| formula | symmetry | system | theory | remark | work function [eV] |
|---|---|---|---|---|---|
| (100)-oriented CrNbN surface | P4/nmm, No. 129 | 7.6 Å thick film | RPBE | doubtful | 3.42 |